Simulation summary

Q: What does r2SCAN+D3(BJ) give for a (112̄0) slab of Pt₂AuCu [R3̄m] (thickness t = 12.4 Å)?
A: The work function is 5.09 eV.

Q: What does HLE17 give for a (112̄0) slab of NbAu₂ [P6/mmm] (thickness t = 4.6 Å) (remark: doubtful: the run may have ended in a false, metastable or unconverged electronic or spin state)?
A: The work function is 5.50 eV.

Q: What does HSE06 give for a (100) slab of Au₂Ag [Pnma] (thickness t = 5.8 Å) (remark: doubtful: the k-mesh, or the interpolation on it, may be too coarse)?
A: The work function is 4.56 eV.

Q: What does HSE06 give for a (110) slab of Sc₅Al₃ [P4/mmm] (thickness t = 4.4 Å)?
A: The work function is 3.43 eV.

Task: estimate the r2SCAN result for a film, in (010) orientation, of MoRuNi (~8 Å thick, indexed on the ordered crystal's axes, outermost Ni replaced by Ir).
Answer: work function 5.09 eV

Q: What does optB88-vdW give for the (11-20) surface of Pt2CuZn [R-3m] (4.1 Å film)?
A: The work function is 5.07 eV.

Task: estimate the HSE06 result for a (112̄0) slab of SrCaRhGa [R3m] (thickness t = 8.5 Å).
Answer: work function 2.98 eV

Q: What does HISS give for the (100) surface of In8Al [I4/mmm] (15.2 Å film)?
A: The work function is 4.08 eV.